{"compound": "rutile (TiO₂)", "system": "technetium on the titanium site, charge 0, spin 3/2, about D2h symmetry, nucleus: Ti with 6 O at 1.92 to 1.99 Å, 3.57 Å from the atom with the most spin, mean of 4 alike", "method": "DD-PBE0 on HSE06 geometries", "remark": "hardly checked against measurements for such a metal", "isotropic hyperfine parameter a for ⁴⁷Ti [MHz]": -0.91, "⁴⁷Ti anisotropic hyperfine coupling b (A∥ = a + 2b) [MHz]": -0.21}